First-principles data

1. Sr2AgAu3Zn4 (P-4m2): r2SCAN meta-GGA calculated energy gap including spin-orbit interaction 0.00 eV
2. La2YBi3 (I4/mmm): HSE06 hybrid DFT calculated energy gap including spin-orbit interaction 0.00 eV